Calculated properties

Compound & Space group & experimental value & Method & Remark & Formation energy per atom [eV atom⁻¹] \\
\hline
15R-silicon carbide & - & formation enthalpy -65.6 kJ/mol (15R, 298 K) & PBEsol & - & -0.27 \\
Nb$_{2}$FeNiS$_{2}$ & Pm & - & PBE & doubtful & -0.42 \\
AlGa$_{2}$SbAs$_{2}$ & P3m1 & - & PW91 & doubtful: it includes the strain energy of another functional's geometry & -0.30 \\
tungsten trisulphide & P6/mmm & - & LDA & - & -0.23 \\